First-principles data

- bare Ir(111), surface Ir atom (bonded to 9 Ir, and to Hf of the adsorbate; level with the adsorbate-free surface's top heavy atom; one of 2 alike) beside intact adsorbed Hf(NMe2)4, coverage 0.98 per nm²: r²SCAN+rVV10 shortest bond length Ir-Ir 2.67 Å, longest bond length Ir-Ir 2.79 Å, bond length Ir-Hf (to the adsorbate) 2.85 Å